Calculated properties

[TASK] In vacancy near the In-terminated InAs(001)/HfO2 interface, 0.2 Å deep in InAs from its bottom cation-terminated (001) interface with HfO2 (interface 2), site with 2 As and 3 O nearest neighbors (remark: one site in one model; includes a wider rearrangement of the stack; the defect moves or rebonds away from this site; not converged with the cell's size; the same calculation in HSE06 missed its lab check): +1/-1 trap level above the InAs valence band edge = 0.37 eV